Compound & Functional & Remark & E_ads(step foot) relative to the gas-phase atom (negative = exothermic) [eV] \\
\hline
one Co adatom at the triangular-microfaceted B step of the Ag(111) surface & DFT (PBEsol) & the same calculation in r2SCAN+rVV10 missed its lab check on metal adatoms & -3.546 \\
one Au adatom at the triangular-microfaceted B step of the Zn(0001) surface & RPBE & the same calculation in r2SCAN+rVV10 missed its lab check on metal adatoms; the adatom is metastable, as it's lower once it enters or rearranges the surface & -2.629 \\
a single Au adatom at a B step (with a triangular microfacet) of Co(0001) & r2SCAN+rVV10 & this method missed its lab check on metal adatoms & -4.146 \\
one Mo adatom at the triangular-microfaceted B step of the Re(0001) surface & r2SCAN+rVV10 & this method missed its lab check on metal adatoms & -5.581 \\
one Sb adatom at the triangular-microfaceted B step of the Hf(0001) surface & DFT (PBEsol) & not checked against measurements & -5.413 \\
single Bi adatom at a close-packed step of Mo(110) & r2SCAN+rVV10 & this method missed its lab check on metal adatoms; the slab's magnetism may be an artefact & -4.913 \\
single platinum adatom at an A-type step, with its square microfacet, on Pd(111) & r2SCAN+rVV10 & this method missed its lab check on metal adatoms; the adatom is metastable, as it's lower once it enters or rearranges the surface; the slab's magnetism may be an artefact & -5.435 \\